Simulation summary

Task: estimate the r²SCAN result for Sc₄AlC₂S [P6̄m2].
Answer: C11 221 GPa, C12 61.4 GPa, C13 41.9 GPa, C33 227 GPa and C44 59.7 GPa

Task: estimate the r²SCAN result for ScPd₁₄Te [P4/mmm].
Answer: CIELAB lightness L* 81, a* (CIELAB colour) 3, CIELAB b* 3 and CIELAB chroma C* 4

Q: What does r²SCAN give for Y₂Ir₂Ga [Immm]?
A: The spectral width of the hyperbolic regime is 0.00 eV and the ⟨ε_2^inter⟩ (800–2500 nm) is 32.

Q: What does r²SCAN+U give for Ac₂MnCrO₆ [Cmmm]?
A: The modulus of the chromium nuclear quadrupole coupling e²Qq/h is 8.17 MHz, the highest-frequency Cr NQR line is 4.45 MHz, the zz component of the Ac electric-field-gradient tensor in its principal axis system is 2.38 ×10²¹ V/m² and the asymmetry parameter η of the Ac EFG tensor is 0.31.

Task: estimate the r²SCAN+rVV10 result for C₁₃H₁₂S₂ [P2₁2₁2].
Answer: nearest-neighbour C–H distance 1.08 angstrom, smallest carbon–carbon separation d_min 1.39 angstrom and nearest-neighbour C–S distance 1.76 angstrom

Q: What does r²SCAN give for Y2Pd4InAl [P-3m1]?
A: The imaginary part of the interband dielectric function at 0.5 eV is 98, the imaginary part of the interband dielectric function at 0.75 eV is 32, the imaginary part of the interband dielectric function at 1 eV is 20, the imaginary part of the interband dielectric function at 1.25 eV is 13, the imaginary part of the interband dielectric function at 1.5 eV is 11 and the imaginary part of the interband dielectric function at 2 eV is 7.7.

Q: What does r²SCAN give for Sr₅Pd₂Ga [I4/mcm]?
A: The DOS(E_F) is 0.33 per eV per atom.

Task: estimate the HSE result for CsAlVO(PO₄)₂·H₂O [P2₁/c].
Answer: theoretical smallest valence-to-conduction band separation at the same k-point 4.36 eV

Q: What does r²SCAN give for Au₃Sn₂ [Fdd2]?
A: The nearest-neighbour Au–Sn distance is 2.83 angstrom.

Q: What does r²SCAN give for Rb2K2RuO4 [C2/m]?
A: The maximum sphere-projected spin moment is 0.99 Bohr magnetons.

Q: What does r²SCAN give for beta-CaCu?
A: The cell volume per atom is 23.6 Å^3/atom.

Task: estimate the r²SCAN result for La3Ga2Al3 [Cmcm].
Answer: La 5d projected DOS at the Fermi level (states/eV per La atom) 0.98, La 4f projected DOS at the Fermi level (states/eV per La atom) 0.060, Ga 4s projected DOS at the Fermi level (states/eV per Ga atom) 0.012, Ga 4p projected DOS at the Fermi level (states/eV per Ga atom) 0.23 and Al 3p projected DOS at the Fermi level (states/eV per Al atom) 0.31

Q: What does r²SCAN+rVV10 give for Ag₂CdP₂S₆ [C2/c]?
A: The zz component of the Ag electric-field-gradient tensor in its principal axis system is 13.5 ×10²¹ V/m², the asymmetry parameter η of the Ag EFG tensor is 0.02, the zz component of the Cd electric-field-gradient tensor in its principal axis system is 4.13 ×10²¹ V/m², the asymmetry parameter η of the Cd EFG tensor is 0.65, the zz component of the P electric-field-gradient tensor in its principal axis system is -0.68 ×10²¹ V/m² and the asymmetry parameter η of the P EFG tensor is 0.20.

Q: What does r²SCAN give for Pd₉Al₂Bi [P4/mmm]?
A: The occupation n_4d per Pd atom is 9.3, the band center ε_4d − E_F of occupied Pd states is -2.77 eV, the occupation n_3p per Al atom is 1.9, the band center ε_3p − E_F of occupied Al states is -3.89 eV, the occupation n_6s per Bi atom is 1.7 and the band center ε_6s − E_F of occupied Bi states is -11.18 eV.

Task: estimate the r²SCAN+rVV10 shifted to the HSE06 gap result for InSnF₃ [Cm].
Answer: theoretical onset energy in excess of the band gap E_g 0.97 eV, direct absorption onset at α = 10 μm⁻¹ 3.51 eV, direct-transition absorption coefficient α(589 nm) 0.00 per μm and photovoltaic efficiency limit of a 0.5 μm film from direct optical transitions 1.0 %

Task: estimate the r²SCAN+rVV10 result for Ba₄AgZn [P4/mmm].
Answer: average Bader volume of Ba 42.5 Å³, average Bader volume of Ag 43.5 Å³ and average Bader volume of Zn 42.6 Å³

Task: estimate the r²SCAN+rVV10 result for Y₃Bi₂Se [P3̄m1].
Answer: Drude plasma energy ħΩ_p 3.27 eV, Fermi velocity v_F (rms) 6.42 ×10⁵ m/s, product of electrical resistivity ρ and carrier mean free path λ 30.1 ×10⁻¹⁶ Ω m², lowest Drude plasma frequency 2.38 eV, largest principal value of ω_p 3.64 eV and resistivity scaling figure of merit ρλ for the best axis 24.5 ×10⁻¹⁶ Ω m²

Task: estimate the r²SCAN+rVV10 result for Cs2HgSeBr6 [I4/mmm].
Answer: centre of gravity of the occupied Br 4p states with respect to the top of the valence band -2.46 eV

Q: What does r²SCAN give for Zr₅B₂Te [I4/mcm]?
A: The DOS(E_F) is 0.77 per eV per atom.

Q: What does r²SCAN+rVV10 give for Cs₃TiBr₇ [P4/mbm]?
A: The formation enthalpy is -1.77 eV/atom.

Task: estimate the HSE result for Ag₂TeS [P1].
Answer: theoretical smallest valence-to-conduction band separation at the same k-point 1.21 eV, theoretical E_g (with SOC) 1.01 eV and theoretical min. direct gap (incl. SOC) 1.15 eV

Q: What does r²SCAN give for Y₃Zr₃NiTe₂ [P6̄2m]?
A: The Drude plasma energy ħΩ_p is 2.46 eV, the Fermi velocity v_F (rms) is 2.93 ×10⁵ m/s, the product of electrical resistivity ρ and carrier mean free path λ is 24.2 ×10⁻¹⁶ Ω m², the lowest Drude plasma frequency is 1.68 eV, the largest principal value of ω_p is 3.54 eV and the resistivity scaling figure of merit ρλ for the best axis is 11.6 ×10⁻¹⁶ Ω m².

Task: estimate the r²SCAN result for Mg₄HfZn₅ [P4/mmm].
Answer: imaginary part of the interband dielectric function at 3 eV 12 and imaginary part of the interband dielectric function at 5 eV 2.9

Q: What does r²SCAN+SOC give for Mg2Cd2TeSe3 [C2]?
A: The depth of the split-off band below the valence-band maximum is 0.51 eV, the spin-splitting energy ΔE (VB) is 0.00 meV, the spin-splitting parameter α of the valence band is 0.12 eV Å, the SOC-induced conduction-band spin splitting is 0.00 meV and the conduction-band spin-splitting coefficient α is 0.09 eV Å.